crystal & symmetry & system & theory & remark & result \\
\hline
monoclinic HfO2 & P2_1/c & Y-for-Hf substitution adjacent to a Si-for-Hf substitution, charge 0, spin 1/2, about C1 symmetry, nucleus: O with 1 Si at 1.74 Å, 1 Hf at 2.24 Å and 1 Y at 2.77 Å, 2.13 Å from the atom with the most spin & DD-PBE0 on HSE06 geometries & a lower, rearranged state exists & ¹⁷O A_iso -65.2 MHz; ¹⁷O anisotropic HFCC A_aniso (A∥ = A_iso + 2A_aniso) -75.1 MHz; e²qQ/h for ¹⁷O 8.13 MHz; local spin population from Voronoi analysis 0.461 electrons \\
α-Al2O3 & R-3c & Cl on O's site next to Y on Al's site, charge 0, spin 1/2, about C1 symmetry, nucleus: O with 3 Al at 1.80 to 1.91 Å and 1 Y at 2.16 Å, 2.16 Å from the atom with the most spin & r2SCAN on HSE06 geometries & this charge is never the stable one; in a test radical the isotropic part was over 25% off the all-electron value & ¹⁷O A_iso -2.96 MHz; ¹⁷O anisotropic HFCC A_aniso (A∥ = A_iso + 2A_aniso) -3.80 MHz \\
cubic Y2O3 & Ia-3 & Ge-for-Y substitution adjacent to a Ge-for-Y substitution, charge -1, spin 1/2, on the Y site with 6 O at a mean 2.28 Å and the Y site with 6 O at a mean 2.28 Å, about C1 symmetry, nucleus: O with 1 Ge at 1.87 Å and 3 Y at 2.36 to 2.45 Å, 1.87 Å from the atom with the most spin & DFT-HSE06 & this charge is never the stable one & ¹⁷O A_iso -73.4 MHz; ¹⁷O anisotropic HFCC A_aniso (A∥ = A_iso + 2A_aniso) -17.2 MHz; e²qQ/h for ¹⁷O -4.44 MHz; η 0.17; local spin population from Voronoi analysis 0.106 electrons; atomic s spin population ρs (PAW sphere) 0.009 electrons \\
alpha-quartz SiO2 & - & Hf-for-Si substitution adjacent to a F-for-O substitution, charge 0, spin 1/2, about C1 symmetry, nucleus: O with 2 Si at 1.62 Å, 1.62 Å from the atom with the most spin, the higher in isotropic coupling's size of 2 such & DFT-HSE06 & this charge is never the stable one & ¹⁷O A_iso -67.8 MHz; ¹⁷O anisotropic HFCC A_aniso (A∥ = A_iso + 2A_aniso) -16.9 MHz; e²qQ/h for ¹⁷O -4.81 MHz; η 0.36; local spin population from Voronoi analysis 0.105 electrons; atomic s spin population ρs (PAW sphere) 0.008 electrons \\
β-Ga2O3 & C2/m & Li on Ga's site next to Sn on Ga's site, charge +1, spin 1, on the Ga site with 4 O at a mean 1.84 Å and the Ga site with 6 O at a mean 2.00 Å, about Cs symmetry, nucleus: O with 3 Ga at 1.85 to 1.96 Å, 2.51 Å from the atom with the most spin, mean of 2 alike & r2SCAN on HSE06 geometries & in a test radical the isotropic part was over 25% off the all-electron value & ¹⁷O A_iso -18.0 MHz; ¹⁷O anisotropic HFCC A_aniso (A∥ = A_iso + 2A_aniso) -12.4 MHz \\
rutile TiO2 & P4_2/mnm & Mo-for-Ti substitution, charge +1, spin 1/2, about Cs symmetry, nucleus: O with 3 Ti at 1.95 Å, 5.44 Å from the atom with the most spin, mean of 2 alike & DFT-HSE06 & its structure isn't quite that of the measured centre & ¹⁷O A_iso -1.94 MHz; ¹⁷O anisotropic HFCC A_aniso (A∥ = A_iso + 2A_aniso) -0.04 MHz; e²qQ/h for ¹⁷O 1.66 MHz; η 0.82; local spin population from Voronoi analysis 0.000 electrons \\
HfZrO4 & Pc & Mg on Hf's site next to Ta on Hf's site, polar orthorhombic phase, Hf and Zr in alternate (001) planes, charge 0, spin 1/2, about C1 symmetry, nucleus: O with 1 Hf at 2.06 Å and 2 Zr at 2.06 to 2.17 Å, 2.82 Å from the atom with the most spin & PBEsol on HSE06 geometries & - & ¹⁷O A_iso -2.42 MHz; ¹⁷O anisotropic HFCC A_aniso (A∥ = A_iso + 2A_aniso) -4.76 MHz; e²qQ/h for ¹⁷O -1.24 MHz; local spin population from Voronoi analysis 0.029 electrons \\
bixbyite In2O3 & Ia-3 & O interstitial adjacent to a Ti-for-In substitution, charge +2, spin 1/2, on the In site with 6 O at a mean 2.19 Å, about C1 symmetry, nucleus: O with 1 O at 1.31 Å, 1 Ti at 2.13 Å and 1 In at 2.27 Å, part of the defect and with the most spin & DD-PBE0 on HSE06 geometries & - & ¹⁷O A_iso -44.4 MHz; ¹⁷O anisotropic HFCC A_aniso (A∥ = A_iso + 2A_aniso) -93.5 MHz; local spin population from Voronoi analysis 0.529 electrons \\